Calculations on MoOCl4 adsorbed on Mo(110) precovered with 6.2 O per nm² (1.12 nm² cell) with rev-vdW-DF2 (remark: an adsorbed state may be short-lived; it may split as it lands) yield a net atoms-in-molecules (AIM) charge of the adsorbate of -2.02 e, an adsorption-induced work function change of 0.71 eV and an ω_max of the adsorbate (harmonic) of 442 cm⁻¹.
Calculations on CH2CNHCH2 adsorbed on Ru(0001) with rev-vdW-DF2 yield a net atoms-in-molecules (AIM) charge of the adsorbate of -0.51 e, an adsorbate-induced work function change, one adsorbate per 1.02 nm² of -0.83 eV and an ω_max of the adsorbate (harmonic) of 3300 cm⁻¹.
Calculations on CHCHCHC/Rh(111) with rev-vdW-DF2 yield a net atoms-in-molecules (AIM) charge of the adsorbate of -0.52 e, an adsorbate-induced work function change, one adsorbate per 1.01 nm² of -0.61 eV and an ω_max of the adsorbate (harmonic) of 3067 cm⁻¹.
Calculations on Ir(CH2CHCCH2)Cp adsorbed on Ir(211) with rev-vdW-DF2 yield a net atoms-in-molecules (AIM) charge of the adsorbate of -0.26 e, an adsorbate-induced work function change, one adsorbate per 1.82 nm² of -0.85 eV and an ω_max of the adsorbate (harmonic) of 3114 cm⁻¹.